DFT (r2SCAN) gives Zr2Co3Sn2 (R3m, rhombohedral) a bulk modulus of 134 GPa.